| Formula | Symmetry | Functional | Result |
|---|---|---|---|
| TcGe | P213 | DFT-r2SCAN | magnetic moment per atom 0.00 μB per atom |
| TlCu3O2 | R-3m | r2SCAN+U+rVV10 | heat of formation -0.57 eV per atom |
| Mg2Pd4InSn | R-3m | DFT-r2SCAN | heat of formation -0.69 eV per atom |
| BaDyCuTe3 | Cmcm | r2SCAN+rVV10 | mean atomic volume 30.7 Å³/atom |
| Mg3Pt | Pm-3m | DFT-r2SCAN | ρ_calc 6.31 g/cc; formation energy with respect to competing phases 117 meV/atom; atomisation energy per atom 3.21 eV per atom; electronic DOS g(EF) 0.31 per eV per atom |
| NdThGeTaO8 | I-4 | DFT-r2SCAN | mean atomic volume 13.2 Å³/atom |
| Cu2ZnGeSe2S2 | Pmn21 | a fit to the RPA's screening (on r2SCAN's bands) | range-separation parameter μ 1.25 Å⁻¹ |
| ordered Mg0.5Cd0.5S | R-3m | DFT-HSE06 | calculated minimum direct band gap 2.63 eV; calculated energy gap including spin-orbit interaction 2.39 eV |